Computed values

r²SCAN predicts that HfZrSiN4 (Imma) has a crystal density of 7.20 g/cm^3, a cohesive energy of 6.49 eV atom⁻¹ and a total density of states (TDOS) at E_F of 0.137 per eV per atom.
r²SCAN predicts that Co₂PtGe₄As₂ (P2₁/c) (remark: the magnetic order is undecided) has a largest site-resolved magnetic moment of 0.63 μB, a J_s of 0.07 T, an abs(P(E_F)) of 28 % and a lowest energy among non-FM spin configurations, referenced to FM of 4 meV per magnetic atom.
r²SCAN gives NiPt3 (R-3m) a formation enthalpy of -0.07 eV atom⁻¹.
r²SCAN+rVV10 predicts that Mg₁₈GeSe₁₃S₆ (R3̄) has a formation enthalpy of -1.45 eV atom⁻¹.
r²SCAN predicts that CuPS (Pnma) has a crystal density of 4.05 g/cm^3, an E_hull (compound itself excluded from the hull) of 3 meV per atom, a cohesive energy of 3.71 eV atom⁻¹ and a total density of states (TDOS) at E_F of 0.04 per eV per atom.
r²SCAN gives YBi₄ (R3̄m) a formation enthalpy of -0.12 eV atom⁻¹.
r²SCAN predicts that the ditantalum silicide (111) surface (I4/mcm) has a WF of 4.12 eV.
HSE06 with spin-orbit coupling gives NaBi3O8 (Cmmm) a difference between the direct and fundamental band gaps (HSE06+SOC) of 0.00 eV and a SOC-induced band gap narrowing (HSE06) of -0.05 eV.